First-principles data

The band of the O-H stretch of weakly hydrogen-bonded OH bonded to Si (one mode per cell) at the reacting site after the step O-H* + Si(nPr)Cl3 → O-Si(nPr)Cl2* + HCl on amorphous SiO2 with 4.1 OH per nm² (1.5 nm² cell) was studied in r2SCAN+rVV10 (remark: one small patch, and a learned potential made the glass; the product may have lower forms), where its average interatomic distance in the bonds that stretch equals 0.968 Å, its Cartesian interatomic force constant along the bond equals 46.3 eV/Å² and its H-bond contact distance between H and Cl equals 2.33 Å.
The band of the Hf-N stretch of N bonded to two C and Hf (mixed with the rock of CH3 bonded to C; skeletal bend at N bonded to two C and Hf; 3 modes per cell) at the reacting site after the step Si-H* + Hf(NEtMe)4 → Si-Hf(NEtMe)3* + HNEtMe on H-terminated Si(100)-(2×1) (one H per dimer atom) (1.2 nm² cell) was studied in r2SCAN+rVV10 (remark: the product may have lower forms), where its average interatomic distance in the bonds that stretch equals 2.007 Å, its Cartesian interatomic force constant along the bond equals 20.0 eV/Å² and its proportion of the band due to the named motion equals 30 %.
The band of the Hf-O stretch of OH bonded to Hf (mixed with the torsion of OH bonded to Hf; one mode per cell) at the reacting site before the step OH* + CF3COOH → O2CCF3* + H2O on hydroxylated m-HfO2(-111) with 2.3 terminal and 2.3 bridging OH groups per nm² (1.3 nm² cell) was studied in rev-vdW-DF2, where its average interatomic distance in the bonds that stretch equals 2.050 Å.
Within rev-vdW-DF2, the band of the antisymmetric Si-N stretch of NH bonded to two Si (mixed with the bend of NH bonded to two Si; one mode per cell) at the reacting site before the step N-H* + MoF6 → N-MoF5* + HF on β-Si3N4(0001) surface terminated with 6.0 NH2 and 6.0 NH per nm² (1.5 nm² cell) is found to have an average interatomic distance in the bonds that stretch of 1.718 Å.
The band of the Si-N stretch of N bonded to three Al and Si (mixed with the skeletal bend at Al bonded to four N; one mode per cell) at the reacting site after the step SiMe3(NMe2) → SiMe3* + NMe2* on bare AlN(10-10) (0.9 nm² cell) was studied in r2SCAN+rVV10 (remark: the product may have lower forms), where its average interatomic distance in the bonds that stretch equals 1.774 Å, its Cartesian interatomic force constant along the bond equals 13.9 eV/Å² and its proportion of the band due to the named motion equals 39 %.